{"compound": "zinc oxide", "system": "nearest-neighbor Cu_Zn–Li_i pair, most stable geometry for each charge state", "method": "DD-r2SCAN", "remark": "not checked against measurements", "lowest principal value of the elastic dipole (positive if it expands the crystal) (charge +1, Fermi level at the valence band top) [eV]": 3.7, "middle principal value of the elastic dipole (positive if it expands the crystal) (charge +1, Fermi level at the valence band top) [eV]": 4.6, "highest principal value of the elastic dipole (positive if it expands the crystal) (charge +1, Fermi level at the valence band top) [eV]": 7.1}
{"compound": "an isolated pair of neutral K and Ni atoms", "system": "lowest electronic state found", "method": "scalar-relativistic r2SCAN", "highest occupied orbital energy (1.8 Å apart) [eV]": -3.27, "highest occupied orbital energy (2 Å apart) [eV]": -3.03, "highest occupied orbital energy (2.2 Å apart) [eV]": -3.20}
{"compound": "α-cristobalite SiO2(101) slab terminated by 4.9 single Si–OH groups per nm² of surface", "system": "etch step (*O)Si(OH)3 + H3PO4(g) → *OH + Si(OH)3(OPO(OH)2)(g) (H3PO4 breaking the last Si-O back bond; once the site has reacted with 2 H2O), computational cell spanning 1.63 nm² in the surface plane", "method": "r2SCAN+rVV10", "length of the new O-H bond in the product [Å]": 0.97}
{"compound": "the aqueous cleavage of the Si-O bond of SiF3-OSi(OH)3 (a cluster model of SiO2) by F⁻ with NH4⁺", "system": "3 further explicit waters, etchant at 1 mol/L, its parts already together, associative path", "method": "r2SCAN-D4/SMD//B3LYP-D4", "remark": "this method missed its lab check; in ωB97M-V/SMD it lies below a neighboring minimum, so is no barrier from that side", "Gibbs energy of the third transition state relative to the separated reactants (2 H transfers, 25 °C) [kJ/mol]": -14.3, "Gibbs energy of the fourth transition state relative to the separated reactants (H transfer, 25 °C) [kJ/mol]": -12.3}
{"compound": "the reaction 4/9 CoAl(s) + AlH(CH3)2(g) → 2/9 Co2Al5(s) + 1/12 Al4C3(s) + 7/4 CH4(g)", "method": "optB88-vdW//rev-vdW-DF2", "remark": "this method missed its lab check, putting depositions too far uphill", "electronic reaction energy [eV]": -1.71, "reaction free energy with each gas at 1 bar (200 °C) [eV]": -1.71, "reaction free energy with each gas at 1 bar (300 °C) [eV]": -1.73, "reaction free energy with each gas at 1 bar (400 °C) [eV]": -1.74}
{"compound": "reaction ZnCl2(OH2)(g) → ZnCl2(g) + H2O(g)", "method": "ωB97M-V//ωB97X-D3(BJ)", "remark": "not checked against measurements", "bond dissociation energy at 0 K [eV]": 0.54}
{"compound": "the gas-phase dissociative ionization e⁻ + TiCl(NH2) → TiCl + NH2⁺ + 2 e⁻", "method": "r2SCAN-D4//ωB97X-D3(BJ)", "remark": "not checked against measurements", "thermochemical threshold energy at 0 K [eV]": 15.01}
{"compound": "water attack on the SiN_x model cluster Si(NHSiH3)(NH2)2-NH2 in the aqueous phase with rupture of the Si–N bond", "system": "3 additional explicit water molecules, pure water, associative mechanism", "method": "LC-ωPBE-D3(BJ)/SMD//B3LYP-D4", "remark": "this method missed its lab check", "Gibbs energy of the reactant complex relative to the separated reactants (25 °C) [kJ/mol]": 6.8, "Gibbs energy of the first transition state relative to the separated reactants (Si-O forms, 25 °C) [kJ/mol]": 74.9, "Gibbs energy of the first intermediate relative to the separated reactants (adduct, 25 °C) [kJ/mol]": -12.0, "Gibbs energy of the second transition state relative to the separated reactants (H transfer, 25 °C) [kJ/mol]": 10.9, "Gibbs energy of the second intermediate relative to the separated reactants (adduct, 25 °C) [kJ/mol]": -5.0, "Gibbs energy of the third intermediate relative to the separated reactants (adduct, 25 °C) [kJ/mol]": -25.6}
{"compound": "amorphous Ga-Zn oxide (Ga:Zn = 1:1)", "system": "O atom (bonded to 2 Ga and 1 Zn; 3.77 Å from the defect) at interstitial H (charge -1; as H on metal; nearest metals Zn at 1.7 Å, Zn at 1.8 Å, Ga at 2.5 Å, Zn at 3.1 Å and Ga at 3.3 Å)", "method": "HSE06 on r2SCAN geometries", "remark": "such values missed their lab check; a learned potential made the glass; usually not the lowest form at this charge", "quadrupole coupling C_Q of ¹⁷O [MHz]": 5.69}
{"compound": "gas-phase ligand exchange Ni(CH2CHCH2)Cp + AlH3 → NiH(CH2CHCH2) + AlH2Cp", "method": "r2SCAN-D4//ωB97X-D3(BJ)", "remark": "not checked against measurements", "reaction enthalpy at 298 K [kJ/mol]": 128.6}
{"compound": "pristine Mo(110)", "system": "ordered monolayer of the thiol C11H24OS (R-SH → RS* + ½ H2, R = 11-hydroxyundecyl), molecules packed at 3.58 per nm², 1 to a cell", "method": "rev-vdW-DF2", "number of gauche bonds in the tails [per cell]": 0, "mean number of bonds to the surface [per molecule]": 3, "mean bond length from the molecule's S to the surface's Mo [Å]": 2.47}
{"compound": "silicon dangling bond with two Si neighbors and one O neighbor, near the interface of a HfO2/SiO2 bilayer on Si(001)", "system": "0.6 Å into the Si from interface 1, the upper (001) face of Si against SiO2, total charge 0, reaction: Si• + NH3 → Si-NH2 + H", "method": "HISS + transition-state theory with a kT/h prefactor", "remark": "one path at one site in one model; the bonds that change differ from those named; the released atom ends up bonded, not free; may include a change elsewhere in the stack; the products have a lower arrangement; not checked against measurements", "log10 of the zero-point-corrected reverse rate per second (at 125 °C)": 0.6, "log10 of the zero-point-corrected reverse rate per second (at 400 °C)": 5.9}